Calculated properties

uranium diantimonide (space group P4/nmm, #129), uniaxial strain ∥ [110]: +1.5%, transverse dimensions constant by PBEsol → average nearest-neighbor distance ⟨d_NN⟩ 3.048 angstrom, shortest U–neighbor distance in the first coordination shell 3.069 angstrom, distance from U to its farthest first-shell neighbor 3.221 angstrom
magnesium scandium selenide (space group I-4, #82) by PBEsol → m_e* 1.28 mₑ
In2AlBAs4 (space group Amm2, #38) by HSE06 (remark: doubtful: it includes the strain energy of another functional's geometry) → formation energy per atom -0.15 eV/atom
ordered Cu2PbSe0.5S0.5Te2 (space group Cm, #8) by r2SCAN → formation energy per atom -0.20 eV/atom
ordered PbS0.25Se0.5Te0.25 (space group Fmmm, #69) by HSE06 (remark: doubtful) → Im(ñ) at 589 nm 1.372
hafnium indium carbide MAX phase by r2SCAN → atomic volume 17.5 Å3/atom
Hf3Ru2Ni (space group I4/mmm, #139), I4/mmm ordering, 67% unlike pairs by MACE-MPA-0 (machine-learned potential) → formation energy per atom -0.65 eV/atom
Ba4PBiSe (space group I4mm, #107) by r2SCAN → atomic volume 44.0 Å3/atom